{"compound": "CaCu₂S₂", "space_group": "#164", "system": "(112̄0) surface, 7.7-Å-thick slab", "method": "GGA-PBEsol", "EA [eV]": 2.72}